Computed values

hybrid DFT (HSE06) gives HfOS (R-3m) a theoretical minimum vertical gap between the valence and conduction bands of 3.79 eV.
DFT-PBE predicts that YNiBN (P4/nmm) has a volume of 11.5 A^3/atom.